Formula	Symmetry	System	Functional	Work function Φ [eV]
Cu2 Ge2 La1	I4/mmm	(100) face, 8.5 Å slab	rev-vdW-DF2	4.02
Ca1 Cd2 La1	-	thin film exposing the (110) face, ≈11 Å thick, Ca → Sc substitution at the outermost Ca sites	PBE	2.69